Computed values

DyCuSb2 (P4/nmm), (101) surface, ending in Sb over CuSb; r2SCAN; scalar surface stress ½ Tr f (positive if tensile) 1.6 N/m
GaSe8Ta4(100) surface (F-43m), terminated by 4 Se, with 2 Ta beneath; r2SCAN; scalar surface stress ½ Tr f (positive if tensile) 1.0 N/m
Ta3B4 (Immm), (112) surface, ending in B over TaB; r2SCAN; scalar surface stress ½ Tr f (positive if tensile) 4.5 N/m
Al4C6Zr3(10-11) surface (R-3m), C-terminated, with Zr and Al beneath; r2SCAN; scalar surface stress ½ Tr f (positive if tensile) -0.2 N/m
GeNi8Si7(01-1) surface (P-1), Si-terminated, with Ni, Si and Ni beneath; r2SCAN; scalar surface stress ½ Tr f (positive if tensile) 1.2 N/m
Ge4Se3Te(010) surface (Pmn2_1), terminated by 2 Ge, with 2 Se beneath; r2SCAN+rVV10; scalar surface stress ½ Tr f (positive if tensile) 0.2 N/m
GeLi2O4Rb2(010) surface (P-1), Li-terminated, with Rb, O and O beneath; r2SCAN; scalar surface stress ½ Tr f (positive if tensile) 0.1 N/m
AsSb3Se6(10-1) surface (P2_1/m), Se-terminated, with Sb beneath; r2SCAN+rVV10; scalar surface stress ½ Tr f (positive if tensile) 0.1 N/m